Computed values

| Formula | System | Functional | Remark | Reactive adsorption energy from the gas (negative if exothermic) [eV] |
|---|---|---|---|---|
| PCl3 adsorbed on bare CoSi2(111), ending in a Si-Co-Si trilayer | coverage 0.91 per nm², reacted: split into P (on Co and Si), 2 × Cl (on Si) and Cl (on Co and Si), 3 P-Cl bonds opened | r2SCAN+rVV10 | not checked against measurements; other products may be lower | -3.79 |
| NH2 adsorption on Si(100)-2×1 with a single F on each atom of every dimer | coverage 0.85 per nm², reacted: its N on 2 Si, inserted into a surface bond, and in the surface 1 Si-Si bond opened | r2SCAN+rVV10 | not checked against measurements; electrons probably enter the slab's conduction band, so it's sensitive to the cell and method; other products may be lower | -2.93 |
| EtSH adsorbed on hydroxylated monoclinic ZrO2(-111), with 4.5 bridging OH per nm² | coverage 0.75 per nm², reacted: split into C2H5S (on Zr) and H (on O), 1 S-H bond opened | rev-vdW-DF2//r2SCAN+rVV10 | not checked against measurements; other products may be lower | -1.19 |
| atomic S adsorbed on α-quartz SiO2(0001) with 9.7 geminal silanols per nm² | coverage 0.70 per nm², reacted: SOH (with OH from the surface, on Si) | rev-vdW-DF2//r2SCAN+rVV10 | the same calculation in r2SCAN+rVV10 missed its lab check; other products may be lower | -1.28 |
| SOCl2 adsorbed on hydroxylated monoclinic HfO2(-111), with 2.3 terminal OH and 2.3 bridging OH per nm² | coverage 0.76 per nm², reacted: split into SOCl (on Hf and O) and Cl (on Hf), 1 S-Cl bond opened | HSE06-D3//r2SCAN+rVV10 | not checked against measurements; other products may be lower | -2.69 |
| NF3 on an unpassivated Si0.5Ge0.5(100) film surface, buckled dimers, primitive (2×2) reconstruction | coverage 0.82 per nm², reacted: split into NF (on Ge and Si), F (on Si) and F (on Ge), 2 F-N bonds opened | rev-vdW-DF2//r2SCAN+rVV10 | the same calculation in r2SCAN+rVV10 missed its lab check; one random arrangement of the alloy; other products may be lower | -7.16 |
| PCl3 on the hydroxylated (0001) face of alpha-phase Al2O3 bearing 15.3 bridging OH nm⁻² | coverage 0.73 per nm², reacted: split into PCl2 (on O) and HCl (with H from the surface, unbound), 1 P-Cl bond opened | RPBE-D3//r2SCAN+rVV10 | not checked against measurements; other products may be lower | -0.99 |
| Cl2 on clean W(110) | coverage 0.88 per nm², reacted: split into 2 × Cl (on W), 1 Cl-Cl bond opened | r2SCAN+rVV10 | this method missed its lab check | -6.22 |
| AsH3 on clean Mo(110) | coverage 0.89 per nm², reacted: split into As (on Mo) and 3 × H (on Mo), 3 As-H bonds opened | RPBE | the same calculation in r2SCAN+rVV10 missed its lab check; other products may be lower | -4.18 |
| SiI4 on Ru(0001) bearing a (2×2) quarter layer of O at hcp sites | coverage 0.99 per nm², reacted: split into SiI (on O and Ru) and 3 × I (on Ru), 3 I-Si bonds opened | vdW-DF2 | not checked against measurements; other products may be lower | -4.02 |
| ZrCp(NMe2)3 adsorbed on hydroxylated wurtzite ZnO(10-10), with 3.0 terminal OH, 3.0 bridging OH and 3.0 H2O per nm² | coverage 0.75 per nm², reacted: ZrC11H24N3 (with H from the surface, on O) | ωB97M-V//r2SCAN+rVV10 | not checked against measurements; other products may be lower | -1.83 |
| SiH3(NMe2) adsorbed on bare amorphous InGaZnO4 | coverage 0.86 per nm², reacted: split into SiC2H8N (on O and Zn) and H (on Ga), 1 Si-H bond opened | r2SCAN+rVV10 | not checked against measurements; one small patch, and a learned potential made the glass; other products may be lower | -3.24 |